[an optimally tuned hybrid (PBE-based)] monoclinic SiSe2 (P21/c, monoclinic): optimally tuned αSR = 35.2 %, spread of the WF selected for tuning = 2.27 Å²
[an optimally tuned hybrid (PBE-based)] tetragonal ordered AgIn0.5Ga0.5S2 (I-4, tetragonal): optimally tuned αSR = 27.1 %, spread of the WF selected for tuning = 2.12 Å²